DFT results

Compound & Space group & Case & Functional & Remark & Calculated Eg [eV] & expt. \\
\hline
NbS2 & R-3m & -1.5% (0001) biaxial strain & r²SCAN & - & 0.00 & unstrained NbS2 (2H, P63/mmc): band gap = 0 eV (a metal, no gap) \\
InBiTe2 & R3m & - & HSE06 & - & 0.52 & - \\
Sc2InN3 & P21/m & - & HSE06 & - & 2.33 & - \\
Al3N2P & I-4m2 & - & HSE06 & - & 0.91 & - \\
Ca3Al2Se6 & R3 & - & optPBE-vdW & - & 1.53 & - \\
LuBiO4 & C2/c & - & HSE06 & - & 2.27 & - \\
Cu2AlBSe4 & I-4 & - & HSE06 & - & 2.65 & - \\
In2Al3P5 & I-4m2 & 1 GPa & PBE0 & - & 2.73 & - \\
K2Li2SeS & Imma & - & LDA & - & 2.93 & - \\
Cs5H3F2 & C2/m & - & HSE06 & - & 3.90 & - \\
Pd5Sn & C2 & - & AM05 & - & 0.00 & - \\
GeSiC2 & P-6m2 & -0.5% [11-20] uniaxial strain & M11 & - & 6.50 & - \\
NbAl & P21/m & - & HSE06 & - & 0.00 & - \\
SnSi7 & I-42m & -3% (001) biaxial strain & HSE03 & - & 0.51 & - \\
SiSn & P-6m2 & 1 GPa & LDA & doubtful: the gap is so narrow that the bands may be crossed or inverted & 0.11 & - \\
HfZrTiTe6 & P3m1 & - & HSE06 & - & 0.00 & - \\